DFT results

Crystal  Symmetry  System  Method  Result
Mg3AuZn8  R3m  Ga substituting for Zn (site 2 of 4), 12.5% Ga  r2SCAN+SOC  mean density of states in a window of roughly ±0.4 eV centred on E_F 0.229 states/eV per atom
LaPt2Zn2  I4/mmm  Cd substituting for Zn, 1 in 10  DFT-HSE06  mean density of states in a window of roughly ±0.4 eV centred on E_F 0.372 states/eV per atom
Ni3B  Cmcm  -  HSEsol  mean density of states in a window of roughly ±0.4 eV centred on E_F 0.378 states/eV per atom
Zr₆MnIn₂  No. 189  -  DFT (LDA)  mean density of states in a window of roughly ±0.4 eV centred on E_F 1.120 states/eV per atom
Zr₆IrSb₂  No. 189  As(Sb) defect, As doping level: 8.33%  DFT-r2SCAN  mean density of states in a window of roughly ±0.4 eV centred on E_F 0.749 states/eV per atom
AgGa3Al  P63mc  neutral Ga vacancy (next to 3 Ag and 9 Ga), 40-atom cell  DFT-HSE06  mean density of states in a window of roughly ±0.4 eV centred on E_F 0.303 states/eV per atom
Ir₄Rh  No. 166  Rh(Ir)[0] defect (next to 9 Ir and 3 Rh), supercell of 35 atoms  DFT-r2SCAN  mean density of states in a window of roughly ±0.4 eV centred on E_F 0.993 states/eV per atom
ZrTiCu₂Si₄  No. 99  Si(Cu)[0] defect, supercell of 32 atoms  HSE12s  mean density of states in a window of roughly ±0.4 eV centred on E_F 0.205 states/eV per atom
MoPt5Cu4  P4/mmm  Pd substituting for Pt (site 2 of 3), 20% Pd  v2-sregTM  mean density of states in a window of roughly ±0.4 eV centred on E_F 0.855 states/eV per atom
Ti₅Se₄  No. 87  B(Se) defect, 1 in every 12 substituted  r2SCAN+rVV10  mean density of states in a window of roughly ±0.4 eV centred on E_F 0.786 states/eV per atom
VIrCoGa  No. 216  Pd(Co) defect, 1 in every 8 substituted  DFT-r2SCAN  mean density of states in a window of roughly ±0.4 eV centred on E_F 0.446 states/eV per atom; DOS spin polarization near E_F 68.54 %; net μ_spin per cell 17 μB; maximum local spin moment 1.682 μB
CaCuF₆  No. 148  Hᵢ[0] defect, supercell of 32 atoms  DFT-PBEsol  mean density of states in a window of roughly ±0.4 eV centred on E_F 0.283 states/eV per atom; DOS spin polarization near E_F 77.22 %; net μ_spin per cell 5 μB; maximum local spin moment 0.666 μB